Calculated properties

- Y2ScSi2 [P4/mbm]: r2SCAN logarithmic volume derivative of the magnetic moment 0.80, bulk modulus 85.9 GPa